Computed values

According to SevenNet-0 (machine-learned potential), ScAl₂GaO₆ (space group No. 146) has a second-order elastic constant C44 of 89.41 GPa, a highest Gamma-point phonon wavenumber of the calculated cell of 670.7 cm⁻¹, a polycrystalline Poisson's ratio ν (Hill average) of 0.300, a polycrystalline longitudinal elastic wave velocity v_l of 8.613 km s⁻¹, a v_t (polycrystal) of 4.604 km s⁻¹ and a Debye temperature derived from elastic moduli of 714.5 K.

According to MACE-MPA-0 (machine-learned potential), Sr5Sb4O15 (space group P-3m1) has a second-order elastic constant C44 of 7.22 GPa, a highest Gamma-point phonon wavenumber of the calculated cell of 744.5 cm⁻¹ and a polycrystalline Poisson's ratio ν (Hill average) of 0.378.

At the MACE-MPA-0 (machine-learned potential) level, CaIr2O6 (space group P-31m) shows a second-order elastic constant C44 of 27.21 GPa, a polycrystalline Poisson's ratio ν (Hill average) of 0.344, a polycrystalline longitudinal elastic wave velocity v_l of 4.306 km s⁻¹, a v_t (polycrystal) of 2.101 km s⁻¹ and a Debye temperature derived from elastic moduli of 294.5 K.

At the SevenNet-0 (machine-learned potential) level, WMo2Cr (space group P4/mmm) shows a second-order elastic constant C44 of 4.30 GPa, a polycrystalline Poisson's ratio ν (Hill average) of 0.472, a polycrystalline longitudinal elastic wave velocity v_l of 4.734 km s⁻¹, a v_t (polycrystal) of 1.096 km s⁻¹ and a Debye temperature derived from elastic moduli of 151.2 K.

At the EAM (force field) level, TaPt₄ (space group No. 87) shows a second-order elastic constant C44 of 58.31 GPa, a polycrystalline Poisson's ratio ν (Hill average) of 0.440, a polycrystalline longitudinal elastic wave velocity v_l of 3.503 km s⁻¹, a v_t (polycrystal) of 1.145 km s⁻¹ and a Debye temperature derived from elastic moduli of 155.0 K.

At the SevenNet-0 (machine-learned potential) level, Hf₃Zr₂C₂N₃ (space group No. 160) shows a second-order elastic constant C44 of 128.6 GPa and a polycrystalline Poisson's ratio ν (Hill average) of 0.298.

At the PBEsol level, IrNiCuAl (space group F-43m) shows a second-order elastic constant C44 of 128.5 GPa and a polycrystalline Poisson's ratio ν (Hill average) of 0.359.

At the PET-OMat-S (machine-learned potential) level, Mg2LaPd2 (space group I4/mmm) shows a second-order elastic constant C44 of 12.33 GPa, a polycrystalline Poisson's ratio ν (Hill average) of 0.394, a polycrystalline longitudinal elastic wave velocity v_l of 3.805 km s⁻¹, a v_t (polycrystal) of 1.590 km s⁻¹ and a Debye temperature derived from elastic moduli of 191.6 K.

At the r2SCAN level, CdBeZnHgTe4 (space group I-4) shows a second-order elastic constant C44 of 29.00 GPa, a highest Gamma-point phonon wavenumber of the calculated cell of 422.2 cm⁻¹, a polycrystalline Poisson's ratio ν (Hill average) of 0.300, a polycrystalline longitudinal elastic wave velocity v_l of 3.491 km s⁻¹, a v_t (polycrystal) of 1.867 km s⁻¹ and a Debye temperature derived from elastic moduli of 200.2 K.

According to MACE-MPA-0 (machine-learned potential), LaAgOSe (space group No. 129) has a second-order elastic constant C44 of 25.48 GPa, a polycrystalline Poisson's ratio ν (Hill average) of 0.300, a polycrystalline longitudinal elastic wave velocity v_l of 3.958 km s⁻¹, a v_t (polycrystal) of 2.114 km s⁻¹ and a Debye temperature derived from elastic moduli of 258.5 K.

According to PBEsol, Sc₂CF₂ MXene (space group No. 164) has a second-order elastic constant C44 of 27.71 GPa, a polycrystalline Poisson's ratio ν (Hill average) of 0.174, a polycrystalline longitudinal elastic wave velocity v_l of 5.477 km s⁻¹, a v_t (polycrystal) of 3.440 km s⁻¹ and a Debye temperature derived from elastic moduli of 481.9 K.

According to PBEsol, K₂TeBr₄ (space group No. 139) has a second-order elastic constant C44 of 4.05 GPa, a highest Gamma-point phonon wavenumber of the calculated cell of 165.2 cm⁻¹, a polycrystalline Poisson's ratio ν (Hill average) of 0.274, a polycrystalline longitudinal elastic wave velocity v_l of 2.298 km s⁻¹, a v_t (polycrystal) of 1.283 km s⁻¹ and a Debye temperature derived from elastic moduli of 129.9 K.

According to PET-OMat-S (machine-learned potential), Mg₃Zn₄Se₇ (space group No. 160) has a second-order elastic constant C44 of 16.92 GPa and a polycrystalline Poisson's ratio ν (Hill average) of 0.318.

According to PET-OMat-S (machine-learned potential), Sr2AgGa (space group P4/mmm) has a second-order elastic constant C44 of 20.67 GPa, a polycrystalline Poisson's ratio ν (Hill average) of 0.229, a polycrystalline longitudinal elastic wave velocity v_l of 3.335 km s⁻¹, a v_t (polycrystal) of 1.976 km s⁻¹ and a Debye temperature derived from elastic moduli of 209.9 K.

At the PBEsol level, CsAlBiH (space group P3m1) shows a second-order elastic constant C44 of 13.92 GPa, a polycrystalline Poisson's ratio ν (Hill average) of 0.251, a polycrystalline longitudinal elastic wave velocity v_l of 2.874 km s⁻¹, a v_t (polycrystal) of 1.657 km s⁻¹ and a Debye temperature derived from elastic moduli of 177.6 K.

At the PET-OMAD-S (machine-learned potential) level, La₂AuZnSi₂ (space group No. 187) shows a second-order elastic constant C44 of 48.35 GPa, a polycrystalline Poisson's ratio ν (Hill average) of 0.280, a polycrystalline longitudinal elastic wave velocity v_l of 4.374 km s⁻¹, a v_t (polycrystal) of 2.419 km s⁻¹ and a Debye temperature derived from elastic moduli of 285.7 K.

According to PET-MAD-S 1.6 (machine-learned potential), RaBe₂P₂ (space group No. 139) has a second-order elastic constant C44 of 38.18 GPa, a polycrystalline Poisson's ratio ν (Hill average) of 0.234, a polycrystalline longitudinal elastic wave velocity v_l of 4.670 km s⁻¹, a v_t (polycrystal) of 2.751 km s⁻¹ and a Debye temperature derived from elastic moduli of 338.9 K.

At the HSE06 level, Cs₂MgBr₂Cl₂ (space group No. 139) shows a second-order elastic constant C44 of 4.23 GPa, a ΔH_mix relative to Cs₂MgCl₄ (I4/mmm) and Cs₂MgBr₄ (I4/mmm) of -11.41 meV per atom, a polycrystalline longitudinal elastic wave velocity v_l of 2.752 km s⁻¹ and a hole effective mass (harmonic mean over directions) of 1.923 mₑ.

At the MACE-MPA-0 (machine-learned potential) level, Sr2Zn2GeSn (space group P-6m2) shows a second-order elastic constant C44 of 29.72 GPa, a polycrystalline Poisson's ratio ν (Hill average) of 0.249, a polycrystalline longitudinal elastic wave velocity v_l of 3.926 km s⁻¹, a v_t (polycrystal) of 2.271 km s⁻¹ and a Debye temperature derived from elastic moduli of 250.3 K.

According to MACE-MPA-0+D3(BJ) (machine-learned potential), CdGa₂GeN₄ (space group No. 121) has a second-order elastic constant C44 of 124.4 GPa, a highest Gamma-point phonon wavenumber of the calculated cell of 694.5 cm⁻¹, a polycrystalline Poisson's ratio ν (Hill average) of 0.291, a polycrystalline longitudinal elastic wave velocity v_l of 6.587 km s⁻¹, a v_t (polycrystal) of 3.578 km s⁻¹ and a Debye temperature derived from elastic moduli of 512.9 K.

At the PBEsol level, tetragonal LaVO₄ (space group No. 141) shows a second-order elastic constant C44 of 34.23 GPa, a polycrystalline Poisson's ratio ν (Hill average) of 0.363, a polycrystalline longitudinal elastic wave velocity v_l of 5.864 km s⁻¹, a v_t (polycrystal) of 2.720 km s⁻¹ and a Debye temperature derived from elastic moduli of 370.1 K.

According to PET-OMAD-S (machine-learned potential), Mg₇In (space group No. 187) has a second-order elastic constant C44 of 16.19 GPa and a polycrystalline Poisson's ratio ν (Hill average) of 0.295.

At the PET-OMat-S (machine-learned potential) level, Mg₂Co₃Ga (space group No. 194) shows a second-order elastic constant C44 of 46.00 GPa, a polycrystalline Poisson's ratio ν (Hill average) of 0.316, a polycrystalline longitudinal elastic wave velocity v_l of 5.415 km s⁻¹, a v_t (polycrystal) of 2.807 km s⁻¹ and a Debye temperature derived from elastic moduli of 388.4 K.

At the PET-MAD-S 1.6 (machine-learned potential) level, Ag₄Zn₅Al (space group No. 123) shows a second-order elastic constant C44 of 19.37 GPa, a polycrystalline Poisson's ratio ν (Hill average) of 0.397, a polycrystalline longitudinal elastic wave velocity v_l of 3.688 km s⁻¹, a v_t (polycrystal) of 1.522 km s⁻¹ and a Debye temperature derived from elastic moduli of 205.6 K.